Q: What does PBE0-D3(BJ)/SMD//B3LYP-D4 give for the aqueous cleavage of the Si-N bond of Si(OH)3-NHSiH3 (a cluster model of silicon nitride) by F⁻ (6 further explicit waters, etchant at 1 mol/L, associative path) (remark: this method missed its lab check)?
A: The relative Gibbs energy of the post-reaction complex (25 °C, separated reactants as zero) is -18.2 kJ/mol.